Simulation summary

tetragonal Hf4CB (space group I4_1md, tetragonal), fixed Hf4CN cell by r²SCAN → density of states within about 0.4 eV of the Fermi energy 0.663 states/eV per atom
monoclinic Nb-Mo-Al compound Nb2MoAl12 (space group Cm, monoclinic), under uniaxial strain of -1% in the [010] direction by r²SCAN → longest Mo bond length in the first coordination shell 2.844 Å, average lateral strain 0.232 %
tetragonal ordered SrMg0.25Zn0.75 (space group P4/mmm, tetragonal) by r2SCAN-L → density of states within about 0.4 eV of the Fermi energy 0.783 states/eV per atom
Na3CrCl6 (space group P-31c) by r2SCAN+rVV10 → theoretical electronic band gap 2.79 eV
orthorhombic niobium palladium silicide NbPdSi (space group Pnma, orthorhombic) by r²SCAN → longest Si bond length in the first coordination shell 2.757 Å
Hf3NiP (space group Cmcm) by r²SCAN → Debye temperature from elastic constants 302.2 K
ZrCrAs (space group Pnma) by r2SCAN+rVV10 → average volume per atom 16.7 Å³/atom
rhombohedral CdSiF6 (space group R-3, rhombohedral) by DD-r2SCANH → theoretical minimum direct band gap 11.28 eV